Simulation summary

crystal  space group  system  method  remark  lattice thermal conductivity at 200 K [W/(m K)]  lattice thermal conductivity at 400 K [W/(m K)]  lattice thermal conductivity at 600 K [W/(m K)]
wurtzite AlN  P63mc  P on N's site, charge +1, 1 unpaired electron, no free-carrier scattering, 1e20 defects/cm³, averaged over directions  HSE06 (partly with r²SCAN force constants) + T-matrix and Boltzmann transport  the same calculation in r2SCAN missed its lab check on dopants that give free carriers; the defect's scattering is probably a little low; leaves out scattering by the defect's spin or reorientation  183  99.2  72.0